crystal  system  theory  remark  result
antipolar orthorhombic (Pbca) HfO2 with Y on 12.5% of the cation sites and compensating vacancies on 3.12% of the O sites, with the dopants filling adjacent cation planes in turn, normal to the polar phase's c axis  stress-free, Hf28Y4O62 cell  HSE06 on r²SCAN+rVV10 geometries  not checked against measurements  calculated band gap (counting any defect levels) 5.65 eV
bilayer of GaSe-type GaInS2 (S-Ga-In-S from the bottom) on SnSe2 in AbC AbbA stacking  atomic planes listed from the bottom, A/B/C for anions, layers strained to share one in-plane unit cell  optB86b-vdW  not checked against measurements  calculated band gap 0.66 eV
AbbA BaaB AccA CaaC-stacked 4-layer GaS  stacking order: bottom → top, anions: uppercase  HSE06 on r²SCAN+rVV10 geometries  not checked against measurements  calculated band gap 2.55 eV